crystal & symmetry & system & functional & remark & ΔEf [eV] \\
\hline
Nb2Ti3CN4 & I4mm, #107 & neutral N vacancy defect (site 2 of 4), 50-atom supercell, elemental reference states & r²SCAN & - & 2.99 \\
GaPdLaN & P4/nmm, #129 & neutral N vacancy defect, 32-atom supercell, elemental reference states & SCAN+rVV10 & doubtful: it includes the strain energy of another functional's geometry & 2.67 \\